Crystal & Symmetry & Functional & Remark & Mixing enthalpy with respect to R-3c Sc$_2$O$_3$ and R-3c Ga$_2$O$_3$ [meV atom⁻¹] \\
\hline
Sc3GaO6 & R3 & HSE03 & doubtful: it includes the strain energy of another functional's geometry & 23.44 \\